First-principles data

Within DFT-r2SCAN, tetragonal LaMgIrSn₂ in P4/nmm is found to have a volume of 24.4 Å³ per atom. Within DFT-r2SCAN, michenerite (BiPdTe) is found to have a volume of 25.3 Å³ per atom. Within DFT-HSE06, ThGeF8 in P4/nbm is found to have a computed band gap of 5.07 eV. Cs3Sb2Cl9 in R3m was studied in r²SCAN+rVV10, where its density equals 3.63 g/cm³, its energy above competing phases equals 11 meV/atom and its cohesive energy equals 3.12 eV/atom. triclinic BeInF₅ in P1̄ was studied in r²SCAN+rVV10, where its volume equals 13.5 Å³ per atom. Within r²SCAN+rVV10, tetragonal Li₂Nb₈Rh₇Pt₂ in I4/mmm is found to have a volume of 15.3 Å³ per atom. Within r²SCAN, against HSE06's band edges, a Tl dopant on a Pb site in alpha-Pb₃V₂O₈ in C2 is found to have a defect's donor level, below the conduction-band bottom of 3.01 eV, a defect's acceptor level, above the valence-band top of 1.07 eV and a defect's deepest level, from the nearer band edge of 1.07 eV. orthorhombic BaZnBr₄ in Pbcn was studied in r²SCAN+rVV10, where its net magnetic moment equals 0.00 μB per atom.